DFT results

CaLaPd₂As₂ in #164, (112̄0)-oriented surface, 4.3 Å thick | HSE06 | workfunction 4.12 eV
ordered PtGe₀.₅Sn₀.₅ in #59, (001)-oriented surface, 13.7 Å thick | HSE06 (remark: doubtful) | workfunction 4.50 eV
TiPdSi in #189, (101̄0)-oriented surface, 3.7 Å thick | r²SCAN | workfunction 4.44 eV
Ag₃Cu in #123, (110)-oriented surface, 8.0 Å thick | optB86b-vdW | workfunction 4.44 eV
CrMnAl in I4mm, (100) surface, 7.1 Å film | MS1 (remark: doubtful) | workfunction 3.79 eV
RhAu₂Zn₃ in #123, (110)-oriented surface, 4.3 Å thick | LDA | workfunction 4.98 eV
CaRuP, film with its surfaces parallel to the (100) planes, film thickness ~12 Å, plane indexed on the ordered lattice | HSE12 | workfunction 3.14 eV
Fe₅Al₆ in #71, (001)-oriented surface, 17.7 Å thick | PBEsol | workfunction 4.63 eV
YScAsTe in #160, (112̄0)-oriented surface, 6.0 Å thick | HSE06 | workfunction 3.38 eV
Y₄ZnGa₃ in #44, (100)-oriented surface, 6.0 Å thick | r2SCAN+rVV10 | workfunction 3.25 eV
Hf₂Mn₃Ge in #194, (101̄0)-oriented surface, 8.5 Å thick | HISS (remark: doubtful: the result may owe much to the strain of another method's geometry) | workfunction 3.86 eV
Ag₅Cu in #164, (112̄0)-oriented surface, 8.5 Å thick | LDA (remark: doubtful) | workfunction 4.65 eV
RhPdZnGa in #216, (110)-oriented surface, 8.5 Å thick | HSE06 | workfunction 4.76 eV
Sc₅GeS₄, film with its surfaces parallel to the (110) planes, ~12 Å slab cut parallel to {210} of the cubic parent structure, with Lu occupying the outermost Sc sites | mBEEF | workfunction 2.46 eV
WPt₂ in #71, (010)-oriented surface, 9.9 Å thick | r2SCAN+SOC | workfunction 5.10 eV
Ba₂O in #129, (100)-oriented surface, 12.6 Å thick | LDA (remark: doubtful) | workfunction 2.21 eV
Ni₃In₄ in #12, (110)-oriented surface, 11.6 Å thick | r2SCAN+rVV10 | workfunction 4.27 eV
LiVTiSe₄ in #8, (010)-oriented surface, 8.7 Å thick | PBEsol | workfunction 4.99 eV
Ag₄Cu, film with its surfaces parallel to the (001) planes, ~11 Å thick ({103} of the parent tetragonal lattice), outermost Ag replaced by Pd | PBEsol | workfunction 4.85 eV
Y4RuCu2Zn in R-3m, (11-20) surface, 9.7 Å film | r2SCAN+D3(BJ) | workfunction 3.22 eV
TaAlB in #63, (100)-oriented surface, 8.2 Å thick | r²SCAN | workfunction 4.55 eV
ZrAgAl in #187, (112̄0)-oriented surface, 11.2 Å thick | LDA | workfunction 4.19 eV
BaRhIrSn₂ in #129, (100)-oriented surface, 9.2 Å thick | vdW-DF-cx | workfunction 3.29 eV
PuSbTe in #129, (100)-oriented surface, 10.7 Å thick | PBEsol | workfunction 4.15 eV
TaCoNiAl in F-43m, (110) surface, 6.3 Å film | SOGGA | workfunction 4.47 eV
β-uranium disilicide, (112̄0)-oriented surface, 8.0 Å thick | PBEsol | workfunction 3.85 eV [measured: USi2 (phase not stated): work function = 3 eV (thermionic emission)]
Sn₂HgBi₂ in #2, (001)-oriented surface, 23.0 Å thick | LDA | workfunction 4.34 eV
LaCoGeN in #129, (100)-oriented surface, 9.6 Å thick | r²SCAN | workfunction 3.08 eV
Heusler ScPd2In in Fm-3m, (110) surface, 6.9 Å film | rVV10 | workfunction 4.35 eV
GaSnBi, (110) film, about 12 Å thick, with In for the outermost Ga | r²SCAN | workfunction 4.03 eV
Sc5PtAu4 in P4/mmm, (101) surface, 6.6 Å film | r2SCAN+SOC | workfunction 3.47 eV
VSnO2 in R-3m, (11-20) surface, 7.6 Å film | r²SCAN | workfunction 3.63 eV